Simulation summary

MgZnS2 (Pmc2_1) | PBE+D3 (remark: doubtful: it includes the strain energy of another functional's geometry) | ΔE_mix vs. P63mc ZnS and P63mc MgS: 23.42 meV atom⁻¹
Mg7ZnS8 (P3m1) | PBE | ΔE_mix vs. P63mc ZnS and P63mc MgS: 4.743 meV atom⁻¹